According to r2SCAN+rVV10, HgNa4As2 (space group I212121, No. 24) has a net moment of 0.00 μB per atom.

According to DFT-r2SCAN, Gd2CdPb2 (space group P4/mbm) has a density of 9.90 g/cm³, a cohesive energy of 3.44 eV/atom and a states at Fermi level of 0.32 per eV per atom.

According to DFT-HSE06, AlLiSiS4 (space group I-4, No. 82) has a theoretical least direct gap of 4.39 eV, a density of 2.17 g/cm³ and an energy above competing phases of 33 meV/atom.

In experiments on NiS (P63/mmc), the density is 5.5 g/cm³ (NiAs type). In experiments on NiS (millerite, R3m), the cohesive energy is 4.12 eV per atom. According to DFT-r2SCAN, hexagonal NiS has a density of 5.37 g/cm³, an energy above competing phases of -24 meV/atom and a cohesive energy of 4.29 eV/atom.